DFT results

## a-SiO₂ with an OH site density of 4.1 sites/nm², reaction O-H* + Ru(EtCp)2 → O-Ru(EtCp)* + EtCpH (Ru(EtCp)2 = bis(ethylcyclopentadienyl)ruthenium) at a full inhibitor layer of (tert-butyl)(dimethylamino)dimethylsilane (bound by SiMe2(tBu)(NMe2) + H* → SiC6H15* + C2H7N; 2.1 per nm²), surface cell area 1.45 nm², p = 10 Pa
transition-state theory on r2SCAN+rVV10 results
remark: not checked against measurements; an unconfirmed saddle; one patch of a glass that a learned potential made; the slab has a lower form; with estimated vibrations
Arrhenius activation energy of the surface reaction starting from the adsorbed state at 250 °C: 2.39 eV
log10 of the pre-exponential factor for the reaction from the adsorbed state in s⁻¹ at 250 °C: 11.1
log10(k/s⁻¹) from the adsorbed state at 250 °C: -11.9
log10(k_−1/s⁻¹) for the reverse step at 250 °C: 12.2
log10 of the reaction probability at 250 °C: -23.5